Computed values

| formula | case | method | remark | formation energy per atom with respect to bulk metal [eV] | E$_{b}$ = (E$_{slab}$ + n E$_{atom}$ − E$_{cluster}$/slab)/n [eV] |
|---|---|---|---|---|---|
| adsorbed rhenium cluster of 5 atoms on single-layer WS$_{2}$ | lowest-lying isomer found, unreacted with the support | r2SCAN+rVV10 | this method missed its lab check | 3.62 | 4.34 |
| cluster of 5 rhodium atoms on hydroxylated monoclinic HfO$_{2}$($\bar{1}$11) with terminal and bridging OH densities of 2.3 and 2.3 per nm² | lowest-lying isomer found, unreacted with the support | r2SCAN+rVV10 | this method missed its lab check | 2.17 | 3.62 |
| supported Ru_5 cluster on the θ-TaN(0001) surface with a complete NH layer in the next N positions | lowest-lying isomer found, unreacted with the support | DFT (PBEsol) | the same calculation in r2SCAN+rVV10 missed its lab check; rests on an intact structure that is metastable against reacting with the surface; an idealized termination | 2.87 | 4.89 |